Computed values

Q: What does r²SCAN+U+rVV10 shifted to the HSE06 gap give for Cl1 Cs1 I2 Ti1 (Cmcm)?
A: The static refractive index n(0) is 1.92, the high-frequency dielectric constant is 3.70, the 589 nm refractive index is 1.98, the Δn(λ → ∞) is 0.057, the birefringence at 589 nm is 0.072 and the energy at which direct absorption first reaches 1 per micrometre is 3.60 eV.

Q: What does r²SCAN shifted to the HSE06 gap give for RbBi3O4Cl2 (Amm2)?
A: The static refractive index n(0) is 2.09, the high-frequency dielectric constant is 4.38, the 589 nm refractive index is 2.16, the Δn(λ → ∞) is 0.140, the birefringence at 589 nm is 0.158 and the ν_d is 22.

Q: What does r²SCAN shifted to the HSE06 gap give for zircon-type PbThV2O8 (I-4m2)?
A: The static refractive index n(0) is 2.14, the high-frequency dielectric constant is 4.59, the 589 nm refractive index is 2.22, the Δn(λ → ∞) is 0.185, the birefringence at 589 nm is 0.207 and the ν_d is 20.

Task: estimate the r²SCAN shifted to the HSE06 gap result for Ba2 Ga1 In1 O5 (Cmc21).
Answer: static refractive index n(0) 1.92, high-frequency dielectric constant 3.69, 589 nm refractive index 1.96, Δn(λ → ∞) 0.050, birefringence at 589 nm 0.051 and ν_d 32

Task: estimate the r²SCAN+rVV10 shifted to the HSE06 gap result for H10 O8 S1 (P-421c).
Answer: static refractive index n(0) 1.47, high-frequency dielectric constant 2.16, 589 nm refractive index 1.48, Δn(λ → ∞) 0.046, birefringence at 589 nm 0.047 and ν_d 90

Task: estimate the r²SCAN shifted to the HSE06 gap result for O8 Pb5 Te1 (P21/c).
Answer: static refractive index n(0) 2.28, high-frequency dielectric constant 5.18, 589 nm refractive index 2.38, Δn(λ → ∞) 0.025, birefringence at 589 nm 0.028 and ν_d 16

Q: What does r²SCAN+rVV10 shifted to the HSE06 gap give for Cs3 Ho1 Sc2 Te6 (C2/m)?
A: The static refractive index n(0) is 2.57, the high-frequency dielectric constant is 6.62, the 589 nm refractive index is 3.00, the Δn(λ → ∞) is 0.153, the birefringence at 589 nm is 0.376 and the energy at which direct absorption first reaches 1 per micrometre is 2.36 eV.

Q: What does r²SCAN+U shifted to the HSE06 gap give for Cr1 O4 P1 (Pnma)?
A: The static refractive index n(0) is 1.84, the high-frequency dielectric constant is 3.39, the 589 nm refractive index is 1.88, the Δn(λ → ∞) is 0.049, the birefringence at 589 nm is 0.052 and the ν_d is 35.